DFT results

We ran HSE06 on r²SCAN geometries on an In atom (neighbours O at 2.13, 2.15, 2.18, 2.18 and 2.36 Å; H at 1.94 Å; nearest metal In at 3.28 Å; 1.94 Å from the defect) at an O vacancy holding one H (charge +1; as H on metal; the missing O was bonded to 4 In; nearest metals In at 2.0 Å, In at 2.1 Å, In at 2.4 Å, In at 2.4 Å and In at 3.7 Å) in amorphous In2O3 (remark: such values missed their lab check, which had only other elements; a learned potential made the glass) and found that its ¹¹⁵In quadrupole coupling C_Q (eQV_zz/h) is -130 MHz and its electric-field-gradient (EFG) asymmetry η is 0.47.
When an In atom (bonded to 5 O at 2.11 to 2.29 Å) in non-crystalline In–Ga–Zn oxide with [In]:[Ga]:[Zn] = 5:1:3 (quenched sample no. 4, free of defects) is calculated with LAK on r²SCAN geometries (remark: such values missed their lab check, which had only other elements; a learned potential made the glass), the ¹¹⁵In quadrupole coupling C_Q (eQV_zz/h) is -171 MHz.
We ran LAK on r²SCAN geometries on an In atom (bonded to 5 O; 3.91 Å from the defect) at interstitial H (charge -1; as H on metal; nearest metals In at 1.8 Å, Ga at 2.3 Å, Ga at 2.7 Å, Zn at 2.8 Å and Zn at 3.0 Å) in non-crystalline In–Ga–Zn oxide with [In]:[Ga]:[Zn] = 4:2:3 (remark: such values missed their lab check, which had only other elements; a learned potential made the glass; usually not the lowest form at this charge) and found that its ¹¹⁵In quadrupole coupling C_Q (eQV_zz/h) is -127 MHz.
We ran DFT (r2SCAN) on an In atom (bonded to 5 O; to 6 O without the defect; 2.33 Å from the defect) at an O vacancy (charge +2; the missing O was bonded to 2 In and 1 Zn; nearest metals Zn at 2.0 Å, In at 2.1 Å, In at 2.3 Å, Zn at 2.7 Å and Zn at 3.1 Å) in amorphous-phase InGaZnO4 (remark: such values missed their lab check, which had only other elements; a learned potential made the glass) and found that its ¹¹⁵In quadrupole coupling C_Q (eQV_zz/h) is -260 MHz and its electric-field-gradient (EFG) asymmetry η is 0.42.